Zr4AgAu3Zn8 (Imm2) / PET-OMAD-S (machine-learned potential) / cell volume per atom: 16.5 Å^3/atom